Simulation summary

lanthanum lutetium niobium oxide (LaLuNb2O8) (I-4) by SevenNet-0+D3(BJ) (machine-learned potential) -> formation energy from the elements -3.17 eV atom⁻¹
CuBSSe (Cc) by SevenNet-l3i5 (machine-learned potential) -> formation energy from the elements -0.24 eV atom⁻¹
HfPtCuIn (F-43m) by PBEsol -> formation energy from the elements -0.57 eV atom⁻¹
Fe2SnPb intermetallic (Imm2) by AM05 (remark: doubtful: it includes the strain energy of another functional's geometry) -> formation energy from the elements 0.18 eV atom⁻¹